CsCaMnCl6 [C2], (100) surface, 13.8 Å film | HSE06 | surface formation energy 0.13 J/m^2
Ni8Sb [I4/mmm], (100) surface, 11.3 Å film | HSE12s (remark: doubtful: it includes the strain energy of another functional's geometry) | surface formation energy 0.11 J/m^2
PbGeTeO6 [P312], (11-20) surface, 7.7 Å film | HISS+SOC (remark: doubtful: it includes the strain energy of another functional's geometry) | surface formation energy 1.00 J/m^2
CdZn$_{3}$Se$_{2}$Te$_{2}$ [R3m], (11$\bar{2}$0) slab, 4.2 Å film | r2SCAN+D4 | surface formation energy 0.35 J/m^2
Au$_{3}$Al$_{2}$ [R$\bar{3}$m], (0001) slab, 10.3 Å film | HISS (remark: doubtful: it includes the strain energy of another functional's geometry) | surface formation energy 0.92 J/m^2
CaNiGa$_{2}$ [Cmcm], (001) slab, 6.9 Å film | HSE06 (remark: doubtful: it includes the strain energy of another functional's geometry) | surface formation energy 1.19 J/m^2
YScZnIn [F$\bar{4}$3m], (110) slab, 5.0 Å film | HSE06 (remark: doubtful: it includes the strain energy of another functional's geometry) | surface formation energy 1.12 J/m^2
Ti$_{2}$NbMoC$_{4}$ [R$\bar{3}$m], (11$\bar{2}$0) slab, 4.6 Å film | PET-OMAD-S (machine-learned potential) | surface formation energy 3.51 J/m^2